First-principles data

PET-OMat-S (machine-learned potential) predicts that PbMn2N3 [Cmcm, No. 63] has a volume of 14.2 Å³/atom. DFT (PBEsol) gives Ru6Co [R-3m] (at 1.5 GPa) a volume of 13.7 Å³/atom. PET-OMat-S (machine-learned potential) gives ordered Ga0.25In0.75P0.75As0.25 [Pm, No. 6] a volume of 25.8 Å³/atom. DFT (PBEsol) gives NiCo2Ge2 [P4/mbm] a volume of 11.9 Å³/atom. MACE-MPA-0 (machine-learned potential) gives Ga5Al2P5Sb2 [R3m, No. 160] a volume of 23.2 Å³/atom. r2SCAN+rVV10 gives Ge2BiNbO6 [R3, No. 146] a volume of 15.7 Å³/atom. MACE-MPA-0 (machine-learned potential) predicts that Sc3CuO [Cmcm] (at 3 GPa) has a volume of 15.8 Å³/atom. DFT (PBEsol) predicts that AgZnGaS3 [Cm, No. 8] ((001) biaxial strain, ε = +1%) has a volume of 20.5 Å³/atom. PET-OMat-S (machine-learned potential) predicts that W3Al [P4/mmm, No. 123] has a volume of 15.8 Å³/atom. rev-vdW-DF2 predicts that SrBi2O4 [C2/m, No. 12] has a volume of 18.2 Å³/atom. HSE06 hybrid DFT gives TiMnPd6 [P4/mmm] (at 10 GPa) a volume of 14.2 Å³/atom. Stillinger-Weber (force field) gives Cd3Zn5S4Se4 [P3m1] (at 2 GPa) a volume of 22.4 Å³/atom.